DFT results

compound, symmetry, system, method, remark, result, observed
Cs2SnCl3Br, "I4mm, tetragonal", -, mBEEF, -, me* 0.30 mₑ, -
V3Ru, "Cmcm, orthorhombic", -, LDA (VWN), -, D(E) averaged from about 0.2 eV below to about 0.2 eV above EF 0.575 states/eV per atom, -
AgGeSiP3, "Cm, monoclinic", "(010) face, 3.8 Å thick film", WC, -, EA 4.36 eV, -
IrPtGe, "F-43m, cubic", "Ni_Pt center, 1/8 substitution", r²SCAN, -, lattice parameter a 5.749 Å; average distance from the dopant site to its 4 nearest neighbors 2.437 Å; ΔV_atom/V_atom -1.030 %, -
CuGaSiSe4, "I-4, tetragonal", "Zn_Ga center, 1/5 substitution", PET-MAD-S 1.6 (machine-learned potential), -, ΔE_sub 0.18 eV, -
TaV5W4, "P4/mmm, tetragonal", "(101) face, 9.0 Å thick film", r2SCAN+SOC, -, E_vac − EF 3.95 eV, -
BeO (beryllium oxide), "F-43m, cubic", "(110) face, 5.4 Å thick film", LDA, -, ionization energy 7.49 eV, -
Hf3Zr2CN4, "I4/mmm, tetragonal", -, r²SCAN, -, D(E) averaged from about 0.2 eV below to about 0.2 eV above EF 0.267 states/eV per atom, -
BaSi2, P4332, "Zn substituting for Si, 1 in 32", evGW0@r2SCAN, -, theoretical largest gap near EF 0.333 eV; theoretical electronic gap between occupied and empty levels 0.333 eV, "undoped BaSi2 (orthorhombic BaSi2 type, Pnma): band gap = 1.3 eV (300 K, indirect)"
ilmenite-type sodium manganese trichloride, -, "(10-11) face, 21.6 Å thick film", GGA-PBEsol, -, largest local spin magnetic moment μ_spin 4.445 Bohr magnetons, -
Ca6Pd5Ag, -, "(010) film, about 15 Å thick ({110} on the underlying cubic axes), with Sr for the outermost Ca", HSE, -, E_vac − EF 2.33 eV, -
TaWS2Se2, "Cm, monoclinic", "atomically thin sheet, 2L", LDA, -, theoretical band gap 0.00 eV, -
Mg3Cd2Zn3S8, "Pm, monoclinic", "Mg_Cd[0] center (site 2 of 2), supercell of 32 atoms", DD-PBE0, -, theoretical largest gap near EF 3.596 eV; theoretical electronic gap between occupied and empty levels 3.596 eV, -
Al7PSb6, "I-4m2, tetragonal", "P_Al[0] center (site 1 of 4), vs. pure elements, 28 atoms/cell", GGA-PBEsol, -, defect formation enthalpy ΔHf 1.73 eV, -
PdCu3Ga3, "P6_3/m, hexagonal", -, GGA-PBEsol, -, mean atomic volume 13.4 Å³ per atom, -
Ba2SeH2, "P-3m1, trigonal", -, PET-OMat-S (machine-learned potential), without LO-TO splitting, highest Γ-point phonon frequency 722 1/cm, -
In5P4Sb, "Cm, monoclinic", "(010) face, 6.4 Å thick film", HSE, -, theoretical Eg (direct) 1.472 eV, -
MgMo2Si2, "P4/mbm, tetragonal", "V_Mo[0] center, vs. pure elements, 30 atoms/cell", LDA, doubtful: it includes the strain energy of another functional's geometry, defect formation enthalpy ΔHf 2.03 eV, -
CoPtNi2, "P4/mmm, tetragonal", -, GGA-PBEsol, -, lattice parameter a 3.602 Å; c lattice constant 3.610 Å, -
D022 niobium trialuminide, -, "La_Nb center, 1/9 substitution", AM05, doubtful: it includes the strain energy of another functional's geometry, ΔE_sub 2.54 eV, -
Nb2Mo2S3Se5, "Cm, monoclinic", -, rVV10, -, theoretical band gap 0.00 eV, -
Ba4Pd4Li3AgZn4, "R3m, rhombohedral", -, r2SCAN+D3(BJ)-ATM, -, ΔEf -0.40 eV/atom, -
SrRh6Sn3As, "P-6m2, hexagonal", "V_Sn[0] center, supercell of 33 atoms", HSE12s, -, D(E) averaged from about 0.4 eV below to about 0.4 eV above EF 0.417 states/eV per atom, -
Fe (iron), "P6/mmm, hexagonal", -, PBEsol+SOC, -, magnetic moment per atom 0.00 Bohr magnetons per atom, "Fe (bcc, Im-3m): saturation moment per atom = 2.2 μB (0 K)"
CdIn2O4 (cadmium indate), "I4_1/amd, tetragonal", "Y_Cd center, 1/4 substitution", GGA-PBEsol, -, ΔE_sub -4.94 eV, -
MgZrRhIn, "F-43m, cubic", "(110) face, 11.6 Å thick film", vdW-DF-C09, doubtful: it includes the strain energy of another functional's geometry, surface energy 1.79 J/m^2, -
Mn4NiAuN2, P-6m2, -, PBEsol+DMFT, -, largest long-lived d-shell local moment in the paramagnetic state 3.386 Bohr magnetons; max. d-shell μ_inst 3.613 Bohr magnetons, -
CaLa3Se4, "Pm-3m, cubic", "V_Ca[0] center, supercell of 32 atoms", r²SCAN, doubtful, D(E) averaged from about 0.4 eV below to about 0.4 eV above EF 0.456 states/eV per atom, -
SrCuCo2F8, Cmmm, "(010) surface, 10.8 Å film", r²SCAN, -, surface energy 0.40 J/m^2, -
HfNH, "F-43m, cubic", -, r²SCAN, -, ΔEf -1.40 eV/atom, -
D03 Mg3Tb, -, "(110) face, 5.1 Å thick film", GGA-PBEsol, -, spin polarization near EF -68.77 %; largest local spin magnetic moment μ_spin 5.667 Bohr magnetons, -
Ni3CuSn3, "Cm, monoclinic", "(010) face, 6.1 Å thick film", r²SCAN, -, D(E) averaged from about 0.2 eV below to about 0.2 eV above EF 0.598 states/eV per atom, -